a-InGaZnO (In:Ga:Zn = 2:3:1), In atom (bonded to 5 O; to 6 O without the defect; 2.51 Å from the defect) at an O vacancy (charge +2; the missing O was bonded to 2 In and 1 Ga; nearest metals In at 1.7 Å, Ga at 2.1 Å, In at 2.5 Å, Ga at 2.8 Å and Zn at 3.0 Å) by LAK on r2SCAN geometries (remark: such values missed their lab check, which had only other elements; a learned potential made the glass; includes a lasting rearrangement of the glass) → quadrupole coupling C_Q of ¹¹⁵In 325 MHz
reaction Ir(C2H4)2(acac)(g) + 7/2 O2(g) → Ir(s) + 9 CO(g) + 15/2 H2(g), acac: acetylacetonate by optB88-vdW//rev-vdW-DF2 (remark: this method missed its lab check, putting depositions too far uphill) → electronic reaction energy -3.25 eV, reaction free energy with each gas at 1 bar (200 °C) -13.16 eV, reaction free energy with each gas at 1 bar (300 °C) -14.84 eV, reaction free energy with each gas at 1 bar (400 °C) -16.52 eV
HF adsorbate on D0₂₃-type ZrAl3(110), Al termination by detailed balance with unit sticking on optB88-vdW//rev-vdW-DF2 (remark: the same calculation in rev-vdW-DF2 missed its lab check on binding energies; some starts fell apart, so it may be short-lived) → log10 of the desorption rate constant in s⁻¹ (200 °C) 11.5, log10 of the desorption rate constant in s⁻¹ (300 °C) 12.0, log10 of the desorption rate constant in s⁻¹ (400 °C) 12.3
the transition state for diffusion of S into the stepped Rh(211) surface, 1.4 S atoms/nm², between its most stable site up to 2.15 Å deep and that 2.15 to 4.3 Å deep by rev-vdW-DF2 (remark: the saddle leads to a state with a displaced host atom) → height of S above the clean surface's top atoms -3.45 Å, distance from S to the nearest Rh 2.12 Å, Bader charge of S -0.15 e
4H-SiC, defect pair of S incorporated on the C sublattice and a N interstitial defect, 4H polytype, charge +1, C1 symmetry, local vibrational mode: the highest of 2 found about its light atoms, an asymmetric C-N-Si stretch by DFT-r2SCAN → share of the mode's kinetic energy (on the defect's N) 0.68, share of the mode's kinetic energy (on a C 1.43 Å from the defect's N) 0.24, share of the mode's kinetic energy (on a Si 1.64 Å from the defect's N) 0.06, angle of the motion from the c axis (for the defect's N) 70 degrees
(0001) surface of β-Si3N4 terminated by F (6.0 nm⁻²) and NH (6.0 nm⁻²), etch step (*N)2(*NH)SiF + HF(g) + NH3(g) → (*N)(*NH)SiF2 + *NH + NH3(g) (HF breaking the Si-N back bond (to *N), with NH3 as the proton's relay), 1.50 nm² cell by HSE06-D3(BJ)//r2SCAN+rVV10 with a ωB97M-V cluster correction (remark: r2SCAN+rVV10 missed its lab check on barriers) → activation barrier (from the adsorbed state) 1.22 eV, transition-state energy (relative to the separated reactants) 0.17 eV
amorphous In2O3, O atom (of those within 4 Å) whose 1s level changes most at an O vacancy (charge +2) by HSE06 ΔSCF on r2SCAN geometries (remark: not checked against measurements; a learned potential made the glass; without the cell's charged background, about 0.2 eV higher per unit of positive charge; some sites aren't minima in HSE06; some sites include a lasting rearrangement of the glass) → core-level O 1s binding-energy shift (relative to its element's mean in the defect-free film, mean over 29 sites) 0.34 eV, core-level O 1s binding-energy shift (relative to its element's mean in the defect-free film, lowest of 29 sites) -0.57 eV, core-level O 1s binding-energy shift (relative to its element's mean in the defect-free film, highest of 29 sites) 1.27 eV, core-level O 1s binding-energy shift (relative to its element's mean in the defect-free film, mean over the 17 sites where it's bonded to 3 In) 0.19 eV, core-level O 1s binding-energy shift (relative to its element's mean in the defect-free film, mean over the 11 sites where it's bonded to 4 In) 0.58 eV
NbAs in I41md, free-standing 2.95 nm thick (001) film, 20 atomic layers, unlike faces with the top one Nb-terminated, with 8.3 H atoms/nm² adsorbed in an ordered layer on the top face, 300 K, current along the less conductive in-plane <100> axis by PBEsol on rescaled r2SCAN geometries (remark: not checked against measurements; functionals differ widely on its moments) → ballistic conductance per width (Fermi level shifted by -0.2 eV) 11.4 G₀/nm, ballistic conductance per width (Fermi level shifted by -0.1 eV) 10.4 G₀/nm, ballistic conductance per width (Fermi level shifted by +0.1 eV) 5.01 G₀/nm, ballistic conductance per width (Fermi level shifted by +0.2 eV) 4.68 G₀/nm